{"compound": "delafossite AlCuO₂", "space_group": "R-3m", "system": "Re atom occupying a Cu lattice site (Re(Cu)), 1 out of 16", "method": "optB88-vdW", "total magnetization of the cell [Bohr magnetons]": 4, "largest local magnetic moment (spin contribution) [Bohr magnetons]": 2.778}